five-coordinate site of GaF3(01-12), top Ga atom (originally bonded to 5 F) carrying 2 SCH3 (the surface has 2 F fewer), 2.01 nm² surface cell by r²SCAN+rVV10 (remark: a state may be metastable) -> Bader charge of the Ga atom 1.91 e, total Bader charge of the ligands -0.59 e, outward displacement of the Ga atom 0.30 Å, length of the Ga atom's shortest bond to the surface 1.91 Å, number of the Ga atom's remaining bonds to the surface 4
GaN(0001) with Cl:Ga(top) = 3:4, top Ga atom (originally bonded to 3 N and 2 Cl) carrying 1 NMe2 (the surface has 1 Cl fewer), 1.05 nm² surface cell by r²SCAN+rVV10 (remark: the polar slab has an unscreened field) -> Bader charge of the Ga atom 1.66 e, total Bader charge of the ligands -0.43 e, outward displacement of the Ga atom 0.10 Å, length of the Ga atom's shortest bond to the surface 1.97 Å, number of the Ga atom's remaining bonds to the surface 3